At the revPBE level, orthorhombic TlSrI3 (Cmcm) (remark: doubtful: it includes the strain energy of another functional's geometry) shows an energy of formation of -1.3 eV per atom.
According to GGA-PBE, iron incorporated on the nickel sublattice in rhombohedral NiAl (nickel monoaluminide) (R-3m) (+1.6% equibiaxial strain in (0001) ∥ cubic {111}, replacing 1 in every 16) has a lattice constant a of 2.775 Å, a lattice constant c of 11.65 Å, a mean distance from the doped site to its 12 nearest neighbours of 2.646 Å and a change in volume per atom of 0.196 %.
At the GGA-PBEsol level, the tetragonal RhPt(110) surface (P4/mmm) (7.7 Å thin film) shows a mean distance to the nearest neighbour of 2.678 Å, a distance between the film's outermost nuclei of 5.660 Å and a shortest distance between two atoms of 2.676 Å.
At the GGA-PBE level, monoclinic InAl5N6 (Cm) shows a calculated band gap of 2.5 eV.
According to r²SCAN, the (010) surface of AlBN2 (Pmc21) (10.1 Å film) has a mean distance to the nearest neighbour of 1.656 Å, a distance between the film's outermost nuclei of 8.132 Å and a shortest distance between two atoms of 1.558 Å.
According to GGA-PBEsol, the (010) surface of NaCd (Pmmn) (5.2 Å film) (remark: doubtful) has a density of states within about 0.2 eV of the Fermi level of 0.498 states/eV per atom.
According to MS2, the rhombohedral In4AlP4As(11-20) surface (R3m) (8.3 Å thin film) has an ionization potential of 5.5 eV.
According to r2SCAN+D3(BJ), the tetragonal In3P2Sb(100) surface (I-4m2) (6.6 Å thin film) has an electron affinity of 4.5 eV.
According to GGA-PBEsol, Pb substituting for In (site 1 of 3) in ScInN2 (P3m1) (1 in 9) (remark: doubtful) has a net spin moment of the cell of 0.246 μB and a largest spin moment on one atom of 0.049 μB.
At the r²SCAN level, N substituting for O (site 2 of 3) in NaLaZr2O6 (Imm2) (1 in 18) shows a substitution energy of 5.4 eV.
At the optB88-vdW level, monoclinic Pb2Bi2Te5 (Cm) shows a calculated gap between filled and empty levels of 0.136 eV.
According to r²SCAN, a neutral boron-site vacancy (site 3 of 5) in monoclinic GaB5As6 (Cm) (36 atoms per supercell, pure elements as reference) (remark: doubtful: it includes the strain energy of another functional's geometry) has a defect formation energy of 1.4 eV.